Calculated properties

Task: estimate the r²SCAN+rVV10 result for CsPaO3 (space group Pm-3m).
Answer: density 7.94 g/cm³, energy above competing phases -138 meV/atom and cohesive energy 6.59 eV/atom

Task: estimate the r²SCAN result for ErGe₂Pd₃ (space group C2/m, monoclinic).
Answer: density 10.11 g/cm³, energy above competing phases 1 meV/atom and states at Fermi level 0.46 per eV per atom

Q: What does r²SCAN give for N₃ReV (space group Cmcm, orthorhombic)?
A: The density is 9.65 g/cm³, the energy above competing phases is 128 meV/atom, the cohesive energy is 5.76 eV/atom and the states at Fermi level is 0.42 per eV per atom.

Task: estimate the r²SCAN+rVV10 result for InTa₈Te (space group I4mm, tetragonal).
Answer: density 14.21 g/cm³, energy above competing phases 62 meV/atom, cohesive energy 7.22 eV/atom and states at Fermi level 0.80 per eV per atom

Task: estimate the r²SCAN+U+rVV10 result for Mn23V2O50 (space group R-3).
Answer: density 3.92 g/cm³ and energy above competing phases 97 meV/atom

Q: What does r²SCAN give for CuInNd₂S₅ (space group Pnma, orthorhombic)?
A: The density is 5.53 g/cm³ and the energy above competing phases is -9 meV/atom.

Q: What does r²SCAN+rVV10 give for Al₁₆Li₁₆S₂Se₃₇Zn₈ (space group P1, triclinic)?
A: The density is 3.78 g/cm³ and the energy above competing phases is 36 meV/atom.

Q: What does r²SCAN+rVV10 give for Ta4Se9 (space group Amm2)?
A: The density is 7.41 g/cm³, the cohesive energy is 5.20 eV/atom and the states at Fermi level is 0.314 per eV per atom.

Task: estimate the r²SCAN result for Tl2Zn3S4 (space group Ibam).
Answer: density 5.88 g/cm³, energy above competing phases 66 meV/atom and cohesive energy 2.99 eV/atom

Q: What does PBE0 give for Ba₈O₄₈RuTa₁₅ (space group P312, trigonal)?
A: The density is 6.91 g/cm³ and the energy above competing phases is 3 meV/atom.

Q: What does r²SCAN+rVV10 give for In₂O₉Ti₄ (space group P-1, triclinic)?
A: The density is 4.59 g/cm³, the energy above competing phases is 83 meV/atom and the cohesive energy is 6.21 eV/atom.

Task: estimate the r²SCAN+rVV10 result for Bi₄In₂S₉ (space group P-3c1, trigonal).
Answer: density 5.88 g/cm³, energy above competing phases 69 meV/atom and cohesive energy 3.37 eV/atom